Calculated properties

| crystal | space group | experiment | method | ΔHf [eV atom⁻¹] |
|---|---|---|---|---|
| Pr5W10Si10C3 | Cmmm | - | r²SCAN | -0.39 |
| Ba9Pb16Zr8O25Se2S14 | I4/mmm | - | r²SCAN | -2.30 |
| MgMo2S4 | P-1 | - | HSE06 | -1.03 |
| Ni2O3 | R-3 | Ni2O3 (phase not stated): formation enthalpy -1.015 eV/atom | r2SCAN+U | -0.96 |
| LaErSc2O6 | Pmc21 | - | r²SCAN | -3.85 |
| Bi7Pt10O24 | P1 | - | r²SCAN | -0.87 |
| ordered W0.25Mo0.75Se0.5S1.5 | P3m1 | - | HSE06+D3 | -0.88 |
| WS4 | Ibam | - | r2SCAN+rVV10 | -0.20 |
| TiO2 | P321 | TiO2 (rutile, P42/mnm): formation enthalpy -218 kcal/mol (298 K) | HSE06 | -3.15 |
| Sc3Pt8Ga19 | P63/mmc | - | r²SCAN | -0.71 |
| YFe3IrAs12 | R-3 | - | PBEsol | -0.47 |
| SbOCl | R-3 | SbOCl (monoclinic, P21/c): formation enthalpy -380 kJ/mol (298 K) | optB88-vdW | -1.30 |
| MgZn2P2 | P-3m1 | - | r²SCAN | -0.49 |
| PtSnS3 | Pnma | - | r2SCAN+rVV10 | -0.44 |
| PtO | P42/mmc | formation enthalpy -71.2 kJ/mol (298 K) | r²SCAN | -0.35 |
| ordered Ga0.5Al0.5P | P-4m2 | - | HSE06 | -0.63 |
| Y3Pd7Au2 | Cmmm | - | r²SCAN | -0.89 |
| Ba3GeO4 | Pmn21 | - | HSE06 | -2.28 |
| AgScOSe | P4/nmm | - | HSEsol | -1.96 |
| SrMg3Te4 | P3m1 | - | r²SCAN | -1.22 |
| ordered Cd0.5Zn1.5Ni2PdPtO8 | C2 | - | r2SCAN+U | -1.15 |
| TlI-type AgCl | Cmcm | AgCl (Fm-3m): formation enthalpy -127 kJ/mol (298.15 K) | r²SCAN | -0.61 |
| ordered Hf0.5Zr0.5O2 | I-4m2 | - | r²SCAN | -3.73 |
| SbOF | P21/c | - | vdW-DF-cx | -1.81 |
| BaTi2VCo3Sb4 | R3m | - | r²SCAN | -0.57 |
| Sr3SnS4 | Pm-3m | - | r²SCAN | -1.95 |
| Ba2HgSbO6 | Fm-3m | - | r2SCAN+rVV10 | -1.97 |
| ordered ZnSe0.5S0.5 | P-4m2 | - | r²SCAN | -0.91 |
| ullmannite-type IrSbSe | - | - | r²SCAN | -0.54 |
| GeRuS | Pmn21 | - | r2SCAN+rVV10 | -0.51 |
| LiRu7N | Imm2 | - | r²SCAN | -0.07 |
| Ru4Pd2Ag7Zn2Ge3 | P4/mmm | - | PBEsol | -0.18 |